DFT results

Formula	Symmetry	Method	Remark	Mg2Hg2ZnS5–Mg2Cd2ZnS5 mixing energy (Cm endmembers as reference) [meV/atom]
ZnHgCdMg2S5	Cm	r2SCAN+D3(BJ)-ATM	doubtful: it includes the strain energy of another functional's geometry	0.344